Computed values

| Compound | Symmetry | Case | Method | Remark | Result |
|---|---|---|---|---|---|
| Ru5Rh | C2/m | - | r²SCAN | - | density of states within about 0.4 eV of the Fermi level 0.831 states/eV per atom |
| (11-20) Co2AgCu surface | R3m | 5.2 Å thick film | HSE06 | - | density of states within about 0.2 eV of the Fermi level 0.199 states/eV per atom; spin polarisation near the Fermi level 19.33 %; largest spin moment on one atom 2.206 μB |
| (11-20) Cu3Sn surface | P63/mmc | 8.2 Å thick film | HSE06 | doubtful: it includes the strain energy of another functional's geometry | surface energy 1.18 J/m² |
| (100) MgNb2Ir2 surface | P4/mbm | 3.8 Å thick film | HSE06 | doubtful: it includes the strain energy of another functional's geometry | surface energy 2.44 J/m² |
| CaAg2Ga2 | P4/nmm | - | SevenNet-0 (machine-learned potential) | - | volume 21.3 Å³ per atom |
| MgCu6Al | P-6m2 | neutral copper vacancy (site 2 of 2), 24-atom supercell | r²SCAN | - | density of states within about 0.4 eV of the Fermi level 0.265 states/eV per atom |
| (110) YPd2Sn surface | Fm-3m | 7.1 Å thick film | r²SCAN | - | surface energy 1.07 J/m² |
| SiC2N4 | Pn-3m | - | GW (G0W0@r2SCAN) | doubtful: the step to a band edge, which was taken from another method's bands, may not hold here | computed band gap 6.39 eV |
| Sn3Te | P4/mmm | antimony replacing tin (next to 4 Sn and 2 Te), 1 out of 24 | optPBE-vdW | doubtful: it includes the strain energy of another functional's geometry | substitution energy 0.11 eV |
| Ga5AlAs2Sb4 | Pmm2 | Bi substituting for Sb (site 4 of 4), 1 in 8 | r²SCAN | - | lattice constant a 4.252 Å; lattice constant b 4.253 Å; lattice constant c 17.95 Å; mean distance from the doped site to its 4 nearest neighbours 2.698 Å; change in volume per atom 0.797 % |
| (010) Ba2SrSn2Sb4 surface | C2/m | 8.0 Å thick film | r²SCAN | - | density of states within about 0.2 eV of the Fermi level 0.244 states/eV per atom |
| GaAl4B3N8 | Cm | - | GW (G0W0@r2SCAN) | - | computed widest gap near the Fermi level 5.661 eV; computed gap between filled and empty levels 5.661 eV |